Simulation summary

We ran rev-vdW-DF2 on N2O* dissociation to NO* + N* on CH2CHCHCH2/Ru(0001) with 2.0 CH2CHCHCH2 species/nm² (1.02 nm² cell) (remark: not checked against measurements) and found that its surface reaction energy ΔE, each adsorbate in its own cell is -2.06 eV.
We ran rev-vdW-DF2 on a bilayer of H-WSeTe (Se-W-Te from the bottom) on H-WSeTe (Te-W-Se from the bottom) in AbA BcB stacking (sites lettered from the bottom, anions in capitals) (remark: not checked against measurements) and found that its valence band maximum with respect to the top-surface vacuum level is -4.360 eV and its conduction band edge with respect to the vacuum level above the slab is -3.547 eV.
We ran LAK on r²SCAN geometries on an In atom (bonded to 5 O; 3.76 Å from the defect) at an O vacancy (charge 0; the missing O was bonded to 1 In, 1 Ga and 1 Zn; nearest metals Ga at 1.6 Å, In at 1.6 Å, Zn at 2.0 Å, In at 3.3 Å and Zn at 3.4 Å) in amorphous oxide with a metal composition of In:Ga:Zn = 2:1:2 (remark: such values missed their lab check, which had only other elements; a learned potential made the glass) and found that its ¹¹⁵In nuclear quadrupole coupling constant (C_Q) is -152 MHz.
We ran HSE06 on r²SCAN geometries on an O atom (bonded to 3 In; 3.09 Å from the defect) at an O vacancy holding one H (charge +1; as H on metal; the missing O was bonded to 4 In; nearest metals In at 2.1 Å, In at 2.2 Å, In at 2.4 Å, In at 2.8 Å and Zn at 3.7 Å) in amorphous oxide of In and Zn in the atomic ratio 2:1 (remark: such values missed their lab check; a learned potential made the glass; the structure isn't a minimum in HSE06) and found that its oxygen-17 quadrupolar coupling C_Q is 4.76 MHz.
When a Cl atom (in Cl4Ta; bonded to Ta, and to In of the surface) of reacted TaCl5 (split into Cl4Ta (on In and O) and Cl (on Ga)) on amorphous InGaZnO4 bearing 6.9 OH groups per square nanometer (coverage 0.86 per nm²) is calculated with r²SCAN ΔSCF on r²SCAN+rVV10 geometries (remark: not checked against measurements; one small patch, and a learned potential made the glass; the surface is metastable, as it has a lower form; other products may be lower), the ΔBE Cl 2p3/2 vs. gaseous TaCl5 reference averaged over 5 Cl atoms bonded to Ta is -2.57 eV, the initial-state Cl 2p3/2 core-level shift vs. Cl bonded to Ta in gas-phase TaCl5, averaged over 5 such atoms is -1.61 eV and the final-state relaxation contribution to the Cl 2p3/2 core-level binding-energy shift vs. gaseous TaCl5 (Cl bonded to Ta, mean over 5 such atoms) is -0.96 eV.
When F on O's site next to Na on Mg's site in MgO (Fm-3m) (charge 0, atom: F with 5 Mg at 2.09 to 2.22 Å and 1 Na at 2.22 Å, part of the defect) is calculated with PBEsol ΔSCF on r²SCAN geometries (remark: such values missed their lab check, which had only other elements), the F 1s core-level shift with respect to F_O in the +1 charge state is -0.58 eV.
When the dissociation of adsorbed AlCl3 into adsorbed AlCl2 and Cl on PF3-precovered Al/Rh-terminated RhAl(110) (3.0 PF3/nm²) (1.01 nm² cell) is calculated with RPBE//rev-vdW-DF2 (remark: the layer rearranges into a higher form than its reference, and a lower one may exist; no saddle was found on the path), the forward barrier on the proposed reaction coordinate, measured from the adsorbed reactant is 0.42 eV, the maximum energy along the proposed reaction path, relative to the gas-phase reactant is -0.03 eV and the difference in the proposed energy profile's maximum, precovered minus clean surface, with the gas phase as energy zero is 0.86 eV.
When the reaction Ir(CH2CHCHCH2)(Cp)* → Ir(Cp)* + CH2CHCHCH2* on Ir(111) precovered with 1.9 (Cp) per nm² (1.61 nm² cell) is calculated with optB88-vdW//rev-vdW-DF2 (remark: the same calculation in rev-vdW-DF2 missed its lab check on clean surfaces' barriers; the layer has a lower arrangement that the search missed; DFT didn't follow the whole path; it binds differently on the clean surface; the clean surface's value is doubtful), the transition-state energy relative to that on the clean surface, both referenced to the gas phase is 0.59 eV.
We ran r²SCAN on r²SCAN+rVV10 geometries on a C atom (in C6H14O2Ti; bonded to 3 H and C; 3.6 Å above the adsorbate-free surface's top heavy atom; one of 2 alike) of the adsorbed product of the step O-H* + O-Ti(OiPr)3* → (O)2Ti(OiPr)2* + iPrOH (earlier: Ti(OiPr)4 binds at O-H and loses OiPr as iPrOH) on hydroxylated monoclinic HfO2(-111), with 2.3 terminal OH and 2.3 bridging OH per nm² (coverage 0.76 per nm²) (remark: the product may have lower forms) and found that its ground-state QTAIM charge of C is 0.03 e, its final-state Bader charge of C, including the core-hole charge is -1.07 e, its increase in the adsorbate's Bader electron population with the core hole (an overestimate of the charge transfer) is 0.15 and its peak-to-peak variation of the initial-state carbon 1s shift among like atoms is 0.20 eV.
We ran r²SCAN+rVV10 on the band of the antisymmetric Si-C stretch of CH3 bonded to Si (mixed with the rock of CH3 bonded to Si; 5 modes per cell) on OSiMe3/OH-terminated a-SiO2 (2.1 and 2.1 groups/nm², respectively) (1.5 nm² cell) (remark: not checked against measurements; one small patch, and a learned potential made the glass; less sure, as it couples to atoms that were held) and found that its out-of-plane IR intensity per cell is 3.8 km/mol.
We ran harmonic transition-state theory on rev-vdW-DF2 on Al(N(CH3)2)2(EtCp)_ads → Al(N(CH3)2)(EtCp)_ads + N(CH3)2_ads on the Al-terminated Ni2Al3 (10-11) surface (remark: this method missed its lab check on barriers; an adsorbate's ring lies on the surface, and has nearly left its metal; the barrier may be far too high, as the path may not begin at the reactant's lowest pose) and found that its log10 of the forward rate constant in s⁻¹ at 200 °C is 5.0, its log10 of the forward rate constant in s⁻¹ at 300 °C is 6.5 and its log10 of the forward rate constant in s⁻¹ at 400 °C is 7.6.
When a C atom (in C3H9Si; bonded to 3 H and Si; one of 3 alike) of reacted SiMe3Cl (split into C3H9Si (on O) and Cl (on La)) on hydroxylated h-La2O3(0001) with 10.0 OH nm⁻² (coverage 0.83 per nm²) is calculated with HSE06 ΔSCF on r²SCAN+rVV10 geometries (remark: its lab check passed, but had no case like this; one of several forms of this termination; the surface is metastable, as it has a lower form; other products may be lower; a little less sure, as it converged slowly), the C 1s BE (vs. E_vac of the adsorbate-free surface, one-point calibration to experiment) is 287.88 eV.
We ran a mean-field microkinetic model on r²SCAN+rVV10//rev-vdW-DF2 (worse than guessing on published processes) on thermal ALD of Mo5Si3 on Si-terminated Mo5Si3(110) using MoO2Cl2, Si2Cl6 and H2 in sequence (doses: 10 Pa for 2 s then 100 Pa for 10 s then 100 Pa for 10 s, with 5 s purges) (remark: this model missed its lab check; saturation is unsure, as dense layers rebuild the surface; no growth of Mo5Si3, with solid SiO2 favoured; that may be false, as this functional puts deposition too far uphill) and found that its net areal density of Mo atoms added per cycle at 400 °C is 0.00 atoms/nm² and its net areal density of Si atoms added per cycle at 400 °C is 0.00 atoms/nm².
When migration of the S interstitial in Ti5Si3 (P6_3/mcm, no. 193) (at the highest saddle for diffusion along [001], S next to 3 Ti) is calculated with r²SCAN, the minimum S-Ti distance is 2.24 Å, the d(S–nearest ideal Ti site) is 1.86 Å and the site-to-site distance d for the S jump is 2.56 Å.
When substitutional Y on the Ti site (Y_Ti) in rutile TiO2 (charge 0, spin 1/2, about C1 symmetry, nucleus: O with 3 Ti at 1.92 to 2.05 Å, 2.75 Å from the atom with the most spin) is calculated with r²SCAN on HSE06 geometries (remark: in a test radical the isotropic part was over 25% off the all-electron value), the isotropic hyperfine parameter a for ¹⁷O is -6.25 MHz and the ¹⁷O dipolar hyperfine coupling T (A∥ = a_iso + 2T) is -5.50 MHz.
We ran r²SCAN on Cl on Te's site next to P on Te's site in zinc-blende CdTe (F-43m) (charge 0) and found that its net Bader charge of one cadmium atom located 2.0 Å from the centre of the defect is 0.59 e, its avg. Bader charge (2 Cd sites, 3.5 Å from defect center) is 0.61 e, its avg. Bader charge (2 Cd sites, 3.6 Å from defect center) is 0.69 e, its avg. Bader charge (2 Te sites, 3.8 Å from defect center) is -0.59 e, its net Bader charge of one cadmium atom located 4.8 Å from the centre of the defect is 0.60 e and its net Bader charge of one cadmium atom located 4.9 Å from the centre of the defect is 0.69 e.
We ran LAK on r²SCAN geometries on a Zn atom (bonded to 4 O; 2.93 Å from the defect) at interstitial H (charge +1; as a hydroxyl; nearest metals Ga at 2.4 Å, Zn at 2.4 Å, Ga at 2.7 Å, Ga at 2.7 Å and Zn at 2.9 Å) in amorphous oxide of Ga and Zn in the atomic ratio 1:1 (remark: such values missed their lab check; a learned potential made the glass; includes a lasting rearrangement of the glass) and found that its electric quadrupole interaction constant C_Q(⁶⁷Zn) is 21.4 MHz.
We ran optB88-vdW on rev-vdW-DF2 geometries on an ordered monolayer of the carboxylic acid C12H22O2 (R-COOH → RCOO* + H*, R = undec-10-enyl, H* on a surface anion) on bare rutile SnO2(110) (4.66 molecules per nm², 2 per cell) (remark: not checked against measurements; sensitive to the slab's thickness; not every molecule is bonded to the surface; protons moved, so the layer isn't quite the equation's product) and found that its monolayer formation energy per molecule from the uncoated substrate and the vapor (negative values favorable) is -3.06 eV.
We ran ωB97M-V//ωB97X-D3(BJ) on the gas-phase ion-pair formation e⁻ + CoCp(PMe3) → Co(PMe3)⁺ + Cp⁻ + e⁻ (remark: not checked against measurements) and found that its 0 K thermochemical threshold energy is 7.30 eV.
We ran ωB97M-V/C-PCM//B3LYP-D4 on the aqueous oxidation of the Cd-Se bond of Cd(OH)(H2O)2-SeH (a cluster model of CdSe) by H2O2 (3 further explicit waters, etchant at 1 mol/L, multistep oxidation) (remark: this method missed its lab check; probably too high, as this functional overestimates saddles with a long O-O bond; includes the metal's uptake of water; the metal may hold too few waters) and found that its ΔG(TS2) vs. separated reactants (Se–O forming, Cd–Se and O–O breaking, H transfer, 25 °C) is 101.8 kJ mol⁻¹.
We ran PBEsol (partly with r²SCAN force constants) + T-matrix and Boltzmann transport on substitutional Mo on the Si site (Mo_Si) in 4H-SiC (4H polytype, quasi-cubic (k) Si site, charge +1, 1 unpaired electron, no free-carrier scattering, averaged over directions) (remark: the same calculation in r2SCAN missed its lab check on dopants that give free carriers; the defect's scattering is probably a little low; leaves out scattering by the defect's spin or reorientation; rough, as its electronic state depends on the k-points; the force constants are rough; sensitive to a small gap between the defect's levels) and found that its defect concentration giving Δκ_L/κ_L,0 = −10% at room temperature is 1.2e+18 cm^-3 and its defect concentration giving Δκ_L/κ_L,0 = −50% at room temperature is 3.4e+19 cm^-3.
When one HF molecule on free-standing graphene with a four-atom hole (one C and its three neighbours) is calculated with transition-state theory on r²SCAN+rVV10 (remark: not checked against measurements; assumes that the spin changes freely; rough, by a factor of ten or more; no tunnelling), the log10 k (through-sheet barrier-crossing rate k in s⁻¹ per opening, from gas at 1 bar, 25 °C) is -26.6, the common logarithm of the kinetic prefactor in s⁻¹ for transmission through one opening from gas at 1 bar and 25 °C is 4.4, the log10 k (through-sheet barrier-crossing rate k in s⁻¹ per opening, from gas at 1 bar, 400 °C) is -9.0 and the common logarithm of the kinetic prefactor in s⁻¹ for transmission through one opening from gas at 1 bar and 400 °C is 4.7.
When a bilayer of GaSe-type GaInS2 (S-In-Ga-S from the bottom) on SnS2 midway between AbC AbbA and AbC BccB stacking (sites lettered from the bottom, anions in capitals, strained to a common lattice) is calculated with r²SCAN+rVV10 (remark: not checked against measurements), the energy relative to AbC AbbA stacking is 13.24 meV per unit cell, the perpendicular distance between facing atomic planes of neighbouring layers is 3.196 Å and the dipole potential step (upper vacuum relative to lower vacuum) is 432.2 mV.
When a lone ruthenium atom on platinum (111) carrying 25% of a monolayer of sulfur is calculated with transition-state theory on PBEsol (remark: not checked against measurements; the added element's arrangement is assumed; the prefactor is assumed, and may be tenfold off), the adatom hop rate per path along the easy diffusion direction at 25 °C is 2.0 s⁻¹, the adatom hop rate per path along the easy diffusion direction at 100 °C is 810 s⁻¹, the adatom hop rate per path along the easy diffusion direction at 250 °C is 830000 s⁻¹ and the adatom hop rate per path along the easy diffusion direction at 400 °C is 4.1e+07 s⁻¹.
When the Hf–O complex (Hf_Al–O_N) in wurtzite AlN (charge -1, spin 1/2, about Cs symmetry, nucleus: N with 4 Al at 1.88 to 1.92 Å, 3.53 Å from the atom with the most spin, mean of 2 alike) is calculated with HSE, the ¹⁴N principal hyperfine coupling constant (smallest in magnitude) is 13.2 MHz, the nitrogen-14 hyperfine interaction tensor eigenvalue with the middle absolute value is 13.3 MHz, the largest-magnitude principal value of the ¹⁴N hyperfine tensor is 16.4 MHz and the core-polarization contribution to the ¹⁴N isotropic hyperfine coupling constant is -0.71 MHz.
When the band of the C-C stretch of CH bonded to two C and Mo (mixed with the bend of CH bonded to two C and Mo; the highest in wavenumber of 3 such; one mode per cell) at the reacting site after the step C5H5* → C5H4* + H* (earlier: Cp is adsorbed alone) on bare Mo(110) (1.1 nm² cell) is calculated with r²SCAN+rVV10 (remark: not checked against measurements; the product may have lower forms), the out-of-plane IR intensity per cell is 0.0 km/mol.
When the C–La complex (C_O–La_Hf) in ordered Hf0.5Zr0.5O2 (Pc, no. 7) (polar orthorhombic phase, Hf and Zr in alternate (001) planes, charge -1, on the O site with 2 Hf at 2.12 to 2.24 Å and 2 Zr at 2.15 to 2.26 Å, atom: O with 1 Zr at 2.02 Å, 1 Hf at 2.05 Å and 1 La at 2.29 Å, 2.3 Å from the defect) is calculated with r²SCAN ΔSCF (remark: such values missed their lab check), the O 1s binding energy shift with respect to the corresponding site in the pristine bulk is -0.46 eV, the O 1s binding energy minus its site-averaged value in the defect-free lattice is -0.68 eV, the O 1s BE shift due to initial-state effects, relative to the same lattice site in the pristine bulk is -0.44 eV and the final-state relaxation contribution to the O 1s BE shift from the perfect-lattice value at the same site is -0.02 eV.
We ran BEEF-vdW on rev-vdW-DF2 geometries on an ordered monolayer of the carboxylic acid C8H8O2 (R-COOH → RCOO* + ½ H2, R = benzyl) on clean Ta(110) (5.21 molecules per nm², 2 per cell) (remark: not checked against measurements) and found that its surface work function prior to functionalisation is 5.01 eV.
We ran TASK on V_Ga near the Al2SiO5/(0001)-oriented GaN interface (0.8 Å into the GaN from interface 1, the Ga face, (0001), of GaN against Al2SiO5, at a site bonded to 3 N + 1 O) (remark: one site in one model; one charge is only metastable; the defect moves or rebonds away from this site; includes a wider rearrangement of the stack; not converged with the cell's size; the same calculation in HSE06 missed its lab check) and found that its +4/+3 trap level above the GaN valence band edge is -0.56 eV.
We ran HSE on Cr on Ti's site in tetragonal SrTiO3 (I4/mcm) (charge +1, spin 1/2, about C1 symmetry, nucleus: O with 1 Cr at 1.78 Å, 1 Ti at 2.13 Å and 3 Sr at 2.70 to 2.80 Å, 1.78 Å from the atom with the most spin, mean of 2 alike) (remark: some of the distortion may be the host's own) and found that its smallest-magnitude principal value of the ¹⁷O hyperfine tensor is 9.69 MHz, its intermediate-magnitude principal value of the ¹⁷O hyperfine tensor is 11.7 MHz, its ¹⁷O A-tensor eigenvalue of largest magnitude is -30.2 MHz and its A_iso^core(¹⁷O) is 6.10 MHz.
We ran r²SCAN on an H atom (neighbours Ga at 1.54 Å (which has 3 O); nearest O at 2.59 and 2.77 Å) at an O vacancy holding one H (charge -1; as H on metal; the missing O was bonded to 1 In and 2 Ga; nearest metals Ga at 1.7 Å, In at 1.9 Å, Ga at 2.1 Å, Ga at 3.1 Å and Ga at 3.6 Å) in amorphous oxide of In and Ga in the atomic ratio 1:5 (remark: such values missed their lab check, which had only other elements; a learned potential made the glass; metals trap two of the electrons, and in HSE06 such forms are almost never as stable as charge +1) and found that its ²H quadrupole coupling C_Q (eQV_zz/h) is 0.080 MHz and its quadrupolar asymmetry is 0.01.
We ran HSE06 on r²SCAN geometries on a Ga atom (neighbours O at 1.83, 1.85, 1.87 and 1.97 Å; nearest metal In at 3.00 Å; 5.9 Å from the defect) at an O vacancy holding one H (charge 0; as H on metal; the missing O was bonded to 4 Zn; nearest metals Zn at 1.8 Å, Zn at 2.2 Å, Zn at 2.8 Å, Zn at 2.9 Å and In at 3.4 Å) in amorphous oxide with a metal composition of In:Ga:Zn = 1:3:6 (remark: a learned potential made the glass; it may ionize in a larger cell; this form is never the stable one in HSE06) and found that its spin-up minus spin-down s-electron count in the atomic PAW sphere is 0.003 electrons, its p component of the local spin magnetization in the PAW sphere is 0.003 electrons and its atomic d spin population ρ_d within the PAW radius is 0.001 electrons.